| crystal | symmetry | case | method | resistivity at 300 K [μΩ cm] |
|---|---|---|---|---|
| TaMoC<sub>2</sub> | P-6, no. 174 | constrained to the TaNbC<sub>2</sub> lattice | PBEsol | 87.6 |
| Ba<sub>2</sub>ZnAu | P3m1, no. 156 | - | r2SCAN | 114.4 |
| TiTa<sub>2</sub>Nb<sub>5</sub> | I4/mmm, no. 139 | - | r2SCAN | 32.5 |
| ZrAl<sub>2</sub>Ga | P4/mmm, no. 123 | constrained to the ZrZn<sub>2</sub>Ga lattice | r2SCAN | 12.5 |
| NbV<sub>2</sub>B<sub>6</sub> | P6/mmm, no. 191 | - | PBEsol | 10.9 |
| Ta3Ru | Immm | - | PBEsol | 12.1 |
| CoAl<sub>4</sub> | I4/mmm, no. 139 | shear strain of +3.38% between the [110] and [001] directions | PBEsol | 8.5 |
| Hf<sub>2</sub>TiN<sub>3</sub> | I4/mmm, no. 139 | - | PBEsol | 20.8 |
| Ti3InN | Pmmm | - | r2SCAN | 52.6 |
| Mo<sub>4</sub>C<sub>3</sub> | R3m, no. 160 | - | PBEsol | 44.6 |
| InCu<sub>4</sub>Sn | F-43m, no. 216 | constrained to the AgCu<sub>4</sub>Sn lattice | PBEsol | 6.9 |
| SrInGe | C2/m, no. 12 | - | PBEsol | 40.6 |